First-principles data

Task: estimate the r²SCAN+rVV10 with HSE06 band edges result for gold at the aluminum position ($\mathrm{Au_{Al}}$) in ordered In$_{0.75}$Al$_{0.25}$As (P$\bar{4}$3m) (an ordered alloy, in the growth that favours it most, with chemical potentials relative to the elements of 0 eV for Au and -1.19 eV for Al) (remark: the defect may not keep this charge in a larger cell; not checked against measurements).
Answer: energy of formation for net charge +3 with the electron chemical potential at the VBM 2.29 eV and energy of formation for net charge +2 with the electron chemical potential at the VBM 1.66 eV

Task: estimate the harmonic transition-state theory on RPBE//rev-vdW-DF2 result for Si$_{3}$H$_{8}$* → SiH$_{3}$SiHSiH$_{3}$* + H* on Si-terminated tetragonal WSi$_{2}$(112) with 14.5 preadsorbed Si atoms/nm² (1.24 nm² cell) (remark: the surface itself rearranges; the layer rearranges into a lower form than its reference; the search may have missed a lower arrangement of the layer).
Answer: log10 of the probability of reaction per surface impingement from the gas at 300 °C -9.4

Q: What does LAK on r²SCAN geometries give for an O atom (bonded to 3 Ga and 1 Zn; 2.91 Å from the defect) at an O vacancy with one H 3.9 Å away (charge -1; as H on metal; the missing O was bonded to 1 In and 2 Ga; the metals nearest to the vacant site are In at 1.4 Å, Ga at 1.7 Å, Zn at 2.2 Å, Ga at 2.8 Å and Zn at 3.6 Å) in non-crystalline In–Ga–Zn oxide with [In]:[Ga]:[Zn] = 1:2:1 (remark: such values missed their lab check; a learned potential made the glass; metals trap two of the electrons, and in HSE06 such forms are almost never as stable as charge +1)?
A: The C_Q(¹⁷O) is 2.24 MHz.

Task: estimate the r2SCAN meta-GGA result for H_i defect in amorphous In-Sn oxide, cation ratio In:Sn = 9:1 (remark: a learned potential made the glass; not checked against measurements).
Answer: σ over sites of the lowest single-hop barrier, proton hopping to another O, charge +1 0.20 eV

Task: estimate the r²SCAN-D4//ωB97X-D3(BJ) result for the gas-phase dissociative electron attachment e⁻ + Pt(NH2)(acac) → Pt(NH2)⁻ + acac (acac: acetylacetonato) (remark: not checked against measurements).
Answer: reaction threshold energy from thermochemistry at 0 K 2.29 eV

Task: estimate the r2SCAN meta-GGA result for Ni$_{3}$Sn$_{4}$ (C2/m) (Ni3Sn4-type structure, axes b < c < a, β = 105°, in shear on (001) along [010], other stresses relaxed) (remark: not checked against measurements).
Answer: engineering shear strain at peak shear stress 17 %

Task: estimate the binary-encounter-Bethe (BEB) theory on G0W0 levels//ωB97X-D3(BJ) result for gaseous GaMe2 (name: dimethylgallium) (remark: not checked against measurements).
Answer: total ionization cross section at an incident electron energy of 8 eV 0.149 Å², total ionization cross section at an incident electron energy of 10 eV 0.510 Å², total ionization cross section at an incident electron energy of 12 eV 1.04 Å², total ionization cross section at an incident electron energy of 15 eV 2.11 Å², total ionization cross section at an incident electron energy of 20 eV 4.47 Å² and total ionization cross section at an incident electron energy of 30 eV 7.55 Å²

Q: What does PBE0-D3(BJ) on r²SCAN+rVV10 geometries give for one N2 molecule in amorphous InGaZnO4 (at one cell's lowest site, centred 2.47 Å from the nearest atom of the undisturbed glass, closest contact N to Zn 2.47 Å) (remark: not checked against measurements; a learned potential made the glass)?
A: The ΔE$_{sol}$ (free gas → dissolved state, negative if exothermic) is 0.54 eV.

Q: What does PBEsol on r²SCAN+rVV10 geometries give for a short-circuited Pt(111)/wurtzite Al$_{0.67}$Sc$_{0.33}$N(0001)/Pt(111) capacitor (8 cation planes thick, ordered alloy with zigzag chains of the rarer cation, fcc Pt strained to fit the film, abrupt single-domain model, with Al in place of the metal of the electrode's first plane at its top interface, polarized away from the top interface) (remark: not checked against measurements; an electrode reconstructed)?
A: The out-of-plane electric field in the film (negative when opposite to the polarization) is 0.3 MV/cm.

Task: estimate the r²SCAN on r²SCAN+rVV10 geometries result for a surface Al atom (bonded to 3 N, and to C of the adsorbate; 1.8 Å below the adsorbate-free surface's top heavy atom) beside reacted ZnEt2 (split into C2H5Zn (on F) and C2H5 (on Al)) on AlN(0001) slab with three F adatoms per four first-layer Al atoms (coverage 1.00 per nm²) (remark: the slab has an unscreened polarization field; other products may be lower).
Answer: Q$_{Bader}$ of Al (ground state) 2.40 e and Bader charge on Al in the core-hole state, including the charge of the hole 2.57 e

Task: estimate the r2SCAN meta-GGA result for magnesium-doped Hf$_{0.25}$Zr$_{0.75}$O$_{2}$ in the polar Pca2_1 phase, Mg on 6.25% of cation sites with compensating V_O on 3.12% of O sites (stress-free, one quasi-random Zr23Hf7Mg2O62 cell, uniform polarization reversal with the polar and spacer layers swapping roles) (remark: not checked against measurements).
Answer: energy barrier to polarisation reversal, ΔE$_{b}$ 45.3 meV per formula unit, energy of the polarization-reversed state with respect to the starting state, for a fixed dopant arrangement 35.6 meV per formula unit and half of the polarisation reversal 2P_s along the c-axis 43.2 μC/cm2

Q: What does one-shot HSE06 on r²SCAN+rVV10 orbitals and geometries give for a freestanding ZrO$_{2}$ membrane with (101) faces and 6 cation layers, derived from the tetragonal P42/nmc polymorph (indexed on a 3.6 × 3.6 × 5.2 Å cell, bare, doped with 2 Lu for Zr and 1 O vacancy per 45 Å² cell, dopants in the outermost cation layer) (remark: the same calculation in r2SCAN+rVV10 missed its lab check; the doped film is only metastable with the dopants in the middle)?
A: The segregation energy of lutetium relative to the middle of the film, negative if favourable is -0.402 eV per Lu.

Q: What does rev-vdW-DF2//r²SCAN+rVV10 give for the etch step (*CH2)SiF(CH3)2 + HCl(g) → *CH3 + SiClF(CH3)2(g) (HCl breaking the last Si-C back bond) on SiO$_{2}$(101) surface in the α-cristobalite phase with a silanol number of 4.9 OH/nm² (single silanols) (1.63 nm² cell) (remark: r2SCAN+rVV10 missed its lab check on barriers)?
A: The E$_{a}$ (from the adsorbed state) is 1.68 eV, the transition state energy E$_{TS}$ referenced to the free reactants is 1.30 eV and the E(TS) − E(adsorbed products) is 2.34 eV.

Q: What does PBEsol on r²SCAN geometries give for interstitial Tl in amorphous Al$_{2}$O$_{3}$ (mean over cells' lowest sites) (remark: not checked against measurements; a learned potential made the glass)?
A: The transition level (+/3+) above E$_{v}$ is 0.02 eV.

Task: estimate the HSE06 hybrid DFT result for the tantalum–calcium complex ($\mathrm{Ta_{Hf}}$–$\mathrm{Ca_{Hf}}$) in monoclinic hafnia (P2$_{1}$/c) (in its lowest form at each charge) (remark: the pair may not be bound; the supercell may bias an open shell's anisotropy; not checked against measurements).
Answer: strain derivative of the defect formation energy, dE_f/dε, for biaxial tension in the (001) plane, q = -3, E$_{F}$ at the VBM -259 meV/% and slope of defect formation energy vs. tensile strain, uniaxial stress along [100], charge -3, Fermi level at the valence band edge -176 meV/%

Task: estimate the transition-state theory on RPBE//r²SCAN+rVV10 result for the reaction MoF6 → MoF5* + F* (dissociative adsorption) on bare Cu(111) (0.88 nm² cell) (remark: r2SCAN+rVV10 missed its lab check on barriers; a higher saddle may lie on the way; its electronic state is in doubt; the path was followed in a higher electronic state).
Answer: log rate (base 10, s⁻¹ per free site) with the gas at 1 Torr as the initial state, at 100 °C -22.5, log rate (base 10, s⁻¹ per free site) with the gas at 1 Torr as the initial state, at 200 °C -17.4, log rate (base 10, s⁻¹ per free site) with the gas at 1 Torr as the initial state, at 300 °C -14.1 and log rate (base 10, s⁻¹ per free site) with the gas at 1 Torr as the initial state, at 400 °C -11.7

Q: What does PBEsol ΔSCF on r²SCAN+rVV10 geometries give for an O atom (in OH; bonded to H, and to 2 Al of the surface) of the adsorbed product of the step H2O → OH* + H* (H2O dissociates at a bond to H) on uncovered (111) face of aluminum (coverage 0.91 per nm²) (remark: not checked against measurements; the product may have lower forms)?
A: The XPS chemical shift of O 1s vs. O bonded to 2 H in H$_{2}$O(g) (adsorbate-free surface work function added) is -3.75 eV.

Q: What does ωB97M-V/C-PCM//B3LYP-D4 with no outer waters and a literature proton hydration energy give for the acid ionization reaction C$_{4}$H$_{5}$O$_{5}$⁻(aq) ⇌ H⁺(aq) + C$_{4}$H$_{4}$O$_{5}$²⁻(aq) (ligand, in any protonation state: L-malate) (remark: the same calculation in ωB97M-V/SMD missed its lab check)?
A: The pKa (25 °C) is 9.7.

Q: What does one-shot HSE06 on r²SCAN+rVV10 orbitals and geometries give for the 8-cation-layer CeO$_{2}$(110) slab (fluorite, Fm-3m) in vacuum (with 1 × (3 O replaced by 2 N) on each face per 42 Å² cell) (remark: not checked against measurements; the k-mesh can miss a band edge)?
A: The ionisation potential averaged over the two faces is 4.67 eV.

Q: What does DD-r²SCAN give for yttrium at the germanium position ($\mathrm{Y_{Ge}}$) in rutile germania (net spin 1 μB at charge 0 and 0 μB at charge -1) (remark: the carrier changes its orbital on the way; from an extrapolated curve; such barriers missed their lab check, and real ones can be far lower)?
A: The Marcus electron-capture barrier, q = 0 is 1.16 eV, the classical hole capture barrier at charge -1 from the configuration coordinate diagram is 0.02 eV and the Marcus hole-capture barrier, q = -1 is 0.03 eV.

Task: estimate the ωB97X-D3(BJ) result for the gas-phase addition MoO2Cl2 + SiCl(CH3)3 → MoO(Si(CH3)3(O))Cl3.
Answer: Mo Hirshfeld charge (first reactant) 0.89 e, d(Si–Cl) of the reacting bond in the second reactant 2.08 Å, Mayer bond order of the reacting Si-Cl bond in the second reactant 1.09 and charge on the silicon centre in the second reactant by Hirshfeld partitioning 0.39 e

Q: What does r²SCAN + Kubo-Greenwood on PBEsol geometries give for randomly placed Cu atoms on Co sites in CoSi2 (Fm-3m) (2.9 per 100 lattice sites, or 9% of the Co sites, atoms at rest, averaged over directions) (remark: the extrapolation to zero broadening is over 20% unsure)?
A: The residual resistivity ρ$_{0}$ is 4.8 μΩ-cm and the residual resistivity per unit defect concentration is 1.7 μΩ cm per % of sites.

Q: What does r2SCAN meta-GGA give for an O atom (bonded to 2 In and 2 Zn; 2.55 Å from the defect) at an O vacancy with one H 2.1 Å away (charge -1; as H on metal; the missing O was bonded to 2 In and 2 Zn; the metals nearest to the vacant site are In at 1.4 Å, Zn at 2.2 Å, Zn at 2.6 Å, Zn at 2.7 Å and In at 2.7 Å) in non-crystalline In–Ga–Zn oxide with [In]:[Ga]:[Zn] = 5:1:6 (remark: not checked against measurements; a learned potential made the glass; the structure isn't a minimum in HSE06; it may ionize in a larger cell; metals trap two of the electrons, and in HSE06 such forms are almost never as stable as charge +1; without the cell's charged background, about 0.2 eV higher per unit of positive charge; with the core hole its sign may differ)?
A: The initial-state ΔBE(O 1s) vs. the O mean in the defect-free film is 0.04 eV and the defect-induced initial-state shift in the O 1s binding energy of the same atom is 0.00 eV.

Task: estimate the HSE06 hybrid DFT result for Rh on In's site in bixbyite In2O3 (Ia-3) (charge +1, spin 1/2, on the In site with 6 O at a mean 2.18 Å, about Ci symmetry, nucleus: In with 6 O at 2.11 to 2.29 Å, 3.34 Å from the atom with the most spin, mean of 2 alike).
Answer: ∫(ρ↑ − ρ↓) dV over the atom's Voronoi cell 0.008 electrons, s contribution to the site's PAW-sphere spin magnetisation 0.003 electrons, atomic p spin population ρ$_{p}$ (PAW sphere) 0.005 electrons and d contribution to the site's PAW-sphere spin magnetisation 0.002 electrons